Calculated properties

Task: estimate the PW91 result for a neutral vacancy on the Ge sublattice in stannite ZnCu$_{2}$GeS$_{4}$ [I$\bar{4}$2m] (32-atom supercell, elemental reference states) (remark: doubtful: it includes the strain energy of another functional's geometry).
Answer: energy of formation 2.8 eV

Q: What does DFT-PBE give for the SnSiO$_{4}$(0 1 0) surface [Cmmm] (9.8-Å-thick slab)?
A: The electron affinity (EA) is 5.7 eV.